Calculated properties

crystal; space group; system; theory; phonon contribution to the basal-plane electrical resistivity at room temperature [micro-ohm cm]; phonon-limited resistivity along the c axis at room temperature [micro-ohm cm]; λe-ph; average distance an electron travels between collisions at room temperature [nm]
NiPdBaSi; No. 160; using the BaPdNiGa cell parameters; GGA-PBEsol; 14.22; 170.4; 0.458; 5.604